Formula	System	Theory	Remark	Result
amorphous In-Ga-Zn oxide (In:Ga:Zn = 1:3:6)	O atom (bonded to 1 Ga and 3 Zn; 2.96 Å from the defect) at an O vacancy holding one H (charge -1; as H on metal; the missing O was bonded to 1 In, 1 Ga and 1 Zn; nearest metals Ga at 2.1 Å, Zn at 2.3 Å, Zn at 3.1 Å, In at 3.4 Å and Zn at 3.5 Å)	HSE06 on r2SCAN geometries	such values missed their lab check; a learned potential made the glass; it may ionize in a larger cell; metals trap two of the electrons, and in HSE06 such forms are almost never as stable as charge +1	¹⁷O quadrupole coupling constant (C_Q) -1.59 MHz
amorphous InGaZnO4	O atom (bonded to 1 In, 1 Ga and 1 Zn; 1.76 Å from the defect) at interstitial H (charge +1; as a hydroxyl; nearest metals Zn at 2.3 Å, Ga at 2.5 Å, Zn at 2.6 Å, Ga at 2.7 Å and Zn at 3.4 Å)	HSE06 on r2SCAN geometries	such values missed their lab check; a learned potential made the glass	¹⁷O quadrupole coupling constant (C_Q) 4.24 MHz
amorphous InGaZnO_x (In/Ga/Zn molar ratio 4/2/3)	O atom (bonded to 2 In and 2 Zn; to 2 In and 1 Zn without the defect; 2.73 Å from the defect) at interstitial H (charge -1; as H on metal; nearest metals Zn at 1.6 Å, In at 1.9 Å, In at 2.4 Å, In at 3.1 Å and In at 3.2 Å)	HSE06 on r2SCAN geometries	such values missed their lab check; a learned potential made the glass; usually not the lowest form at this charge; includes a lasting rearrangement of the glass	¹⁷O quadrupole coupling constant (C_Q) 2.06 MHz
amorphous In-Ga-Zn oxide (In:Ga:Zn = 1:3:2)	O atom (bonded to 1 In and 2 Ga; 3.98 Å from the defect) at an O vacancy (charge +2; the missing O was bonded to 2 In, 1 Ga and 1 Zn; nearest metals In at 2.1 Å, Ga at 2.2 Å, Zn at 2.5 Å, Zn at 3.6 Å and In at 3.6 Å)	r²SCAN	such values missed their lab check; a learned potential made the glass	¹⁷O quadrupole coupling constant (C_Q) 4.19 MHz; EFG asymmetry parameter η 0.30
amorphous InGaZnO_x (In/Ga/Zn molar ratio 3/1/2)	O atom (bonded to 3 In at 2.01 to 2.09 Å), sample 4, generated by quenching, no defect introduced	r2SCAN with semicore states	such values missed their lab check; a learned potential made the glass	¹⁷O quadrupole coupling constant (C_Q) 5.50 MHz
amorphous In-Ga oxide (In:Ga = 3:1)	O atom (bonded to 2 In and 1 Ga; 3.94 Å from the defect) at an O vacancy (charge 0; the missing O was bonded to 3 In; nearest metals In at 1.8 Å, In at 2.2 Å, In at 2.3 Å, In at 2.8 Å and Ga at 3.8 Å)	r²SCAN	such values missed their lab check; a learned potential made the glass	¹⁷O quadrupole coupling constant (C_Q) 4.85 MHz; EFG asymmetry parameter η 0.25
amorphous InGaZnO_x (In/Ga/Zn molar ratio 5/1/3)	O atom (bonded to 2 In and 2 Zn; 3.08 Å from the defect) at interstitial H (charge -1; as H on metal; nearest metals In at 1.8 Å, In at 2.1 Å, Zn at 2.3 Å, In at 3.2 Å and In at 3.3 Å)	LAK on r2SCAN geometries	such values missed their lab check; a learned potential made the glass; usually not the lowest form at this charge; includes a lasting rearrangement of the glass	¹⁷O quadrupole coupling constant (C_Q) 1.17 MHz
a-In-Ga-O (cation ratio In:Ga = 1:2)	O atom (bonded to 1 In and 2 Ga; 2.85 Å from the defect) at an O vacancy (charge +2; the missing O was bonded to 4 Ga; nearest metals Ga at 2.1 Å, Ga at 2.1 Å, Ga at 2.1 Å, Ga at 2.2 Å and Ga at 3.3 Å)	HSE06 on r2SCAN geometries	such values missed their lab check; a learned potential made the glass; the sign means little, as η is near 1	¹⁷O quadrupole coupling constant (C_Q) 4.92 MHz
amorphous Ga2O3	O atom (of a hydroxyl; neighbours Ga at 1.94 Å (which has 5 O), Ga at 1.97 Å (5 O); H at 0.968 Å; 0.97 Å from the defect) at interstitial H (charge +1; as a hydroxyl; nearest metals Ga at 2.4 Å, Ga at 2.5 Å, Ga at 3.0 Å, Ga at 3.3 Å and Ga at 3.4 Å)	LAK on r2SCAN geometries	such values missed their lab check; a learned potential made the glass; the sign means little, as η is near 1	¹⁷O quadrupole coupling constant (C_Q) 7.58 MHz; EFG asymmetry parameter η 0.99
amorphous InGaZnO_x (In/Ga/Zn molar ratio 4/1/1)	O atom (neighbours Ga at 1.96 Å (which has 4 O), Zn at 2.01 Å (4 O), In at 2.05 Å (4 O); 1.81 Å from the defect) at an O vacancy (charge +2; the missing O was bonded to 3 In and 1 Ga; nearest metals Ga at 1.6 Å, In at 2.1 Å, In at 2.5 Å, In at 2.8 Å and In at 3.3 Å)	HSE06 on r2SCAN geometries	such values missed their lab check; a learned potential made the glass	¹⁷O quadrupole coupling constant (C_Q) 4.51 MHz; EFG asymmetry parameter η 0.61
amorphous InGaZnO_x (In/Ga/Zn molar ratio 1/1/2)	O atom (bonded to 2 In and 2 Zn; 2.39 Å from the defect) at an O vacancy holding one H (charge -1; as H on metal; the missing O was bonded to 1 In and 2 Zn; nearest metals Zn at 1.6 Å, Zn at 1.9 Å, In at 2.0 Å, Zn at 3.0 Å and Zn at 3.1 Å)	r²SCAN	such values missed their lab check; a learned potential made the glass; it may ionize in a larger cell; metals trap two of the electrons, and in HSE06 such forms are almost never as stable as charge +1	¹⁷O quadrupole coupling constant (C_Q) -2.23 MHz; EFG asymmetry parameter η 0.86
a-Ga-Zn-O (cation ratio Ga:Zn = 5:1)	O atom (bonded to 3 Ga; 3.15 Å from the defect) at an O vacancy holding two H (charge +2; as one H on metal and a hydroxyl; the missing O was bonded to 3 Ga; nearest metals Ga at 1.8 Å, Ga at 1.9 Å, Ga at 2.2 Å, Ga at 3.4 Å and Ga at 3.7 Å)	HSE06 on r2SCAN geometries	such values missed their lab check; a learned potential made the glass	¹⁷O quadrupole coupling constant (C_Q) 6.01 MHz
a-Ga-Zn-O (cation ratio Ga:Zn = 1:5)	O atom (bonded to 1 Ga and 3 Zn; 3.42 Å from the defect) at an O vacancy holding one H (charge +1; as H on metal; the missing O was bonded to 2 Ga and 1 Zn; nearest metals Ga at 1.7 Å, Zn at 1.8 Å, Ga at 3.0 Å, Zn at 3.5 Å and Zn at 3.5 Å)	HSE06 on r2SCAN geometries	such values missed their lab check; a learned potential made the glass; includes a lasting rearrangement of the glass	¹⁷O quadrupole coupling constant (C_Q) 2.88 MHz
a-In-Ga-O (cation ratio In:Ga = 1:1)	O atom (bonded to 2 In and 1 Ga; 3.91 Å from the defect) at interstitial H (charge -1; as H on metal; nearest metals Ga at 1.5 Å, In at 1.9 Å, In at 3.1 Å, Ga at 3.2 Å and Ga at 3.2 Å)	LAK on r2SCAN geometries	such values missed their lab check; a learned potential made the glass; usually not the lowest form at this charge	¹⁷O quadrupole coupling constant (C_Q) 5.23 MHz
amorphous In-Zn oxide (In:Zn = 1:3)	O atom (bonded to 1 In and 4 Zn; 3.57 Å from the defect) at an O vacancy (charge 0; the missing O was bonded to 2 In and 2 Zn; nearest metals Zn at 1.6 Å, Zn at 1.8 Å, In at 1.9 Å, In at 2.8 Å and Zn at 2.9 Å)	r²SCAN	such values missed their lab check; a learned potential made the glass	¹⁷O quadrupole coupling constant (C_Q) -1.29 MHz; EFG asymmetry parameter η 0.35
amorphous InGaZnO_x (In/Ga/Zn molar ratio 3/1/1)	O atom (bonded to 3 In and 1 Zn; 3.02 Å from the defect) at an O vacancy holding two H (charge 0; as two H on metals; the missing O was bonded to 2 In and 2 Zn; nearest metals Zn at 1.9 Å, In at 2.2 Å, Zn at 2.5 Å, In at 2.5 Å and Zn at 3.0 Å)	LAK on r2SCAN geometries	such values missed their lab check; a learned potential made the glass	¹⁷O quadrupole coupling constant (C_Q) -2.10 MHz